AM05 gives SnSi₅Ge₆ [C2] (+3% uniaxial strain along [010]) a calculated energy gap of 0.30 eV.